Calculated properties

- W$_3$SiO$_8$ in Immm, No. 71: r2SCAN+rVV10 (remark: doubtful: it includes the strain energy of another functional's geometry) formation energy referenced to the P42/mnm phases of SiO$_2$ and WO$_2$ 63.19 meV/atom
- WSiO$_4$ in I4$_1$md, No. 109: DFT-HSE06 (remark: doubtful: it includes the strain energy of another functional's geometry) formation energy referenced to the P42/mnm phases of SiO$_2$ and WO$_2$ 151.5 meV/atom